Formula; Space group; Theory; Calculated Eg [eV]
HfMo2O8; P-31c; r2SCAN meta-GGA; 3.7
CuCdScS3; R3m, #160; DD-r2SCANH with spin-orbit coupling; 1.9
K2CaSi4O10; P-1, #2; r2SCAN+rVV10; 5.0
Cs3BS3; P2_1/c, #14; HSE06 hybrid DFT; 3.5